Calculated properties

TaNbC2 (R-3m) by PBE → density of states within about 0.2 eV of the Fermi energy 0.348 states/eV per atom, average electron speed at the Fermi level 7.329 10⁵ m/s
hexagonal HfTaFe$_{4}$ (P6$_{3}$mc), biaxially strained by -0.75% in the (0001) plane by PET-OMat-S (machine-learned potential) → V/N 13.3 A^3/atom
B2 RuTi (Pm-3m) by PBEsol → density of states within about 0.2 eV of the Fermi energy 0.269 states/eV per atom, average electron speed at the Fermi level 6.657 10⁵ m/s
rhombohedral YSc$_{2}$In$_{2}$N$_{5}$ (R3m), biaxially strained by +2% in the (0001) plane by PBEsol → out-of-plane strain ε$_{⊥}$ for the (0001) orientation -1.132 %
trigonal Pb$_{2}$SbBr (P3m1), biaxially strained by +1.5% in the (0001) plane by PBE → strain energy 1.673 meV atom⁻¹, ⟨σ$_{∥}$⟩ (tension positive) 0.460 GPa
Co2Ni2Nb2O9 (P-3c1) by r2SCAN → magnetic moment per atom 0.00 μB/atom
rhombohedral AlZnInO$_{4}$ (R3m), constrained to the ScZnInO$_{4}$ lattice by r2SCAN → electron effective mass m* 0.25 mₑ
spinel CdAl2O4 (Fd-3m) by LDA → theoretical min. direct gap 2.542 eV